Computed values

With rVV10, we obtain for scandium at the zirconium position in triclinic Hf2ZrS4Se2 (P1) (1 out of 4) a substitution energy of 0.11 eV.
Calculations on vanadium at the tungsten position in hexagonal WC (P-6m2) (1 out of 18) with DFT (PBEsol) yield a density of states within about 0.4 eV of the Fermi level of 0.214 states/eV per atom.
Calculations on indium at the tin position in hexagonal Zr3Nb2Sn3 (P63/mcm) (1 out of 12) with DFT (r2SCAN) yield a lattice constant a of 8.369 Å, a lattice constant c of 5.626 Å, a mean distance from the doped site to its 11 nearest neighbours of 3.026 Å and a change in volume per atom of 0.036 %.
Calculations on SrLaO4 (C2/m) with optB88-vdW yield a density of states within about 0.4 eV of the Fermi level of 0.979 states/eV per atom.
With PET-OMat-S (machine-learned potential), we obtain for monoclinic Au4Ag2Cd2Sn (C2/m) a formation energy of -0.10 eV/atom.
With DFT (PBEsol), we obtain for Cd substituting for V in CaV2O6 (C2/m) (1 in 6) a substitution energy of 11.19 eV.
With DFT (r2SCAN), we obtain for the tetragonal Y2Rh2Au(100) surface (P4/mbm) (d_slab = 7.1 Å) a computed band gap of 0.00 eV.
Calculations on the (11-20) surface of NaBC (P63/mmc) (4.2 Å film) with HLE17 yield an electron affinity of 2.79 eV.
With DFT (PBEsol), we obtain for monoclinic K2Cd2F2Br3Cl (Pm) an energy of mixing from KCdFCl2 and KCdFBr2 in the P21/m structure of 2.275 meV/atom.
Calculations on Ge substituting for As in Cd3AsI3 (Pm) (1 in 4) with DFT (r2SCAN) yield a net spin moment of the cell of 1 μB and a largest spin moment on one atom of 0.221 μB.
Calculations on a neutral silver antisite on the copper site (12-fold site) in trigonal Ag2Cu (P-3m1) (Cu-rich limit, 36-atom supercell) with r²SCAN+SOC (remark: doubtful: it includes the strain energy of another functional's geometry) yield a formation energy of -0.25 eV.
Calculations on zirconium at the yttrium position (next to 12 Si) in hexagonal Y2RhSi3 (P63/mmc) (1 out of 8) with DFT (r2SCAN) yield a lattice constant a of 8.119 Å, a lattice constant c of 7.833 Å, a mean distance from the doped site to its 12 nearest neighbours of 3.031 Å and a change in volume per atom of -2.157 %.